r2SCAN with HSE06 band edges run on rutile TiO2 in P42/mnm, Sc on Ti's site, in the growth that favours it most, with chemical potentials relative to the elements of -8.05 eV for Sc and -7.76 eV for Ti (remark: not checked against measurements) finished: formation energy with Fermi level at valence band top (charge +1) = 2.01 eV, formation energy with Fermi level at valence band top (charge -1) = 2.09 eV, formation energy with Fermi level in mid gap = 0.40 eV
r2SCAN+rVV10 with HSE06 band edges + a hydrogenic model with r2SCAN's band mass run on α-germanium telluride in R3m, #160, carbon at an interstitial site, under the most favourable growth conditions for the dopant, Δμ_C = 0 eV relative to the elemental phase (remark: a lower state may be missing; not checked against measurements) finished: formation energy with Fermi level at valence band top (charge 0) = 3.57 eV, formation energy with Fermi level at valence band top (charge -1) = 3.57 eV
HSE06 run on rhombohedral yttrium oxyfluoride, boron at an interstitial site, chemical potentials referenced to the elemental phases (remark: a lower state may be missing; not checked against measurements) finished: formation energy with Fermi level at valence band top (charge -2) = 15.46 eV, formation energy with Fermi level at valence band top (charge -3) = 21.23 eV
r2SCAN with HSE06 band edges run on tetragonal perovskite lead titanate, ruthenium dopant on a titanium site, under the most favourable growth conditions for the dopant, Δμ_Ru = 0 eV and Δμ_Ti = -6.58 eV relative to the elemental phases (remark: the defect may not keep this charge in a larger cell; not checked against measurements) finished: formation energy with Fermi level at valence band top (charge +4) = -0.36 eV
r2SCAN with HSE06 band edges run on magnesium aluminate spinel, beryllium dopant on an aluminum site, under the most favourable growth conditions for the dopant, Δμ_Be = -4.85 eV and Δμ_Al = -6.77 eV relative to the elemental phases (remark: not checked against measurements) finished: formation energy with Fermi level at valence band top (charge -1) = 4.92 eV, formation energy with Fermi level in mid gap = 1.33 eV
HSE06 run on Al7BN8 in Cm, #8, vanadium dopant on an aluminum site, ordered alloy, Wyckoff position 4b coordinated by 4 N atoms at 1.90 Å on average, using elemental reservoirs (remark: a hybrid suits this metal reservoir poorly; not checked against measurements) finished: formation energy with Fermi level at valence band top (charge -2) = 10.03 eV
HSE06 run on Dy2O3 in Ia-3, As on O's site, with the pure elements as reservoirs (remark: an unsure finite-size correction; the guest's 4f shell is frozen; not checked against measurements) finished: formation energy with Fermi level at valence band top (charge +5) = -3.45 eV
r2SCAN with HSE06 band edges run on ZnInGaO4 in R3m, P on Zn's site, in the growth that favours it most, with chemical potentials relative to the elements of -1.35 eV for P and -0.21 eV for Zn (remark: an unsure finite-size correction; not checked against measurements) finished: formation energy with Fermi level at valence band top (charge +3) = -7.37 eV, formation energy with Fermi level in mid gap = -2.83 eV
r2SCAN+rVV10 with HSE06 band edges run on AlAs4In3 in P-43m, #215, antimony dopant on an indium site, ordered alloy, at the chemical-potential limit that minimizes the defect formation energy, μ_Sb = 0 eV and μ_In = -0.7 eV referenced to the elements (remark: not checked against measurements) finished: formation energy with Fermi level at valence band top (charge +2) = -0.06 eV, formation energy with Fermi level at valence band top (charge +1) = 0.55 eV, formation energy with Fermi level at valence band top (charge 0) = 1.55 eV, formation energy with Fermi level at valence band top (charge -1) = 3.27 eV, formation energy with Fermi level in mid gap = 0.98 eV
r2SCAN with HSE06 band edges + a hydrogenic model with r2SCAN's band mass run on cubic strontium titanate, niobium dopant on a titanium site, under the most favourable growth conditions for the dopant, Δμ_Nb = 0 eV and Δμ_Ti = -1.53 eV relative to the elemental phases (remark: not checked against measurements) finished: formation energy with Fermi level at valence band top (charge 0) = 0.13 eV
r2SCAN with HSE06 band edges run on monoclinic ZrO2 in P21/c, Se on O's site, on the 4e site with 3 Zr + 1 O neighbours at a mean 2.21 Å, in the growth that favours it most, with chemical potentials relative to the elements of -1.51 eV for Se and -4.76 eV for O (remark: not checked against measurements) finished: formation energy with Fermi level at valence band top (charge +3) = -2.87 eV, formation energy with Fermi level at valence band top (charge +2) = -1.47 eV, formation energy with Fermi level at valence band top (charge +1) = 1.05 eV, formation energy with Fermi level at valence band top (charge 0) = 3.06 eV, formation energy with Fermi level at valence band top (charge -1) = 8.43 eV, formation energy with Fermi level at valence band top (charge -2) = 13.40 eV
r2SCAN with HSE06 band edges run on cubic diamond (carbon), substitutional niobium, under the most favourable growth conditions for the dopant, Δμ_Nb = -1.38 eV and Δμ_C = 0.12 eV relative to the elemental phases (remark: not converged with the cell's size; not checked against measurements) finished: formation energy with Fermi level at valence band top (charge +1) = 12.38 eV, formation energy with Fermi level at valence band top (charge 0) = 14.92 eV, formation energy with Fermi level at valence band top (charge -1) = 18.58 eV, formation energy with Fermi level at valence band top (charge -2) = 24.84 eV, formation energy with Fermi level in mid gap = 14.92 eV
r2SCAN+rVV10 with HSE06 band edges run on cristobalite-like germanium diselenide in I-42d, #122, magnesium dopant on a germanium site, under the most favourable growth conditions for the dopant, Δμ_Mg = -3.02 eV and Δμ_Ge = -0.9 eV relative to the elemental phases (remark: not checked against measurements) finished: formation energy with Fermi level at valence band top (charge 0) = 1.91 eV, formation energy with Fermi level at valence band top (charge -2) = 3.74 eV, formation energy with Fermi level in mid gap = 1.37 eV
r2SCAN with HSE06 band edges run on Al7InN8 in Cm, #8, nickel dopant on an aluminum site, ordered alloy, Wyckoff position 2a, neighbors: 4 N, mean distance 1.91 Å, element-referenced chemical potentials Ni: -0.6 eV, Al: -3.06 eV (remark: not checked against measurements) finished: formation energy with Fermi level at valence band top (charge +1) = 1.74 eV, formation energy with Fermi level at valence band top (charge 0) = 2.42 eV, formation energy with Fermi level at valence band top (charge -1) = 4.74 eV, formation energy with Fermi level at valence band top (charge -2) = 9.10 eV, formation energy with Fermi level in mid gap = 2.42 eV
r2SCAN with HSE06 band edges run on monoclinic gallium oxide, tantalum dopant on a gallium site, 4i Wyckoff site, 6 O neighbours, mean distance 2.00 Å, most favourable growth conditions, Δμ_Ta = -2.49 eV and Δμ_Ga = -0.17 eV relative to the elemental phases (remark: a lower state may be missing; not checked against measurements) finished: formation energy with Fermi level at valence band top (charge +2) = -5.63 eV, formation energy with Fermi level in mid gap = -1.43 eV
r2SCAN with HSE06 band edges run on anosovite-type tantalum(V) nitride, gallium dopant on a tantalum site, 8f Wyckoff site, 6 N neighbours at a mean 2.09 Å, Δμ_Ga = -0.28 eV, Δμ_Ta = -1.68 eV (remark: not checked against measurements) finished: formation energy with Fermi level at valence band top (charge +1) = 2.98 eV, formation energy with Fermi level at valence band top (charge -2) = 5.90 eV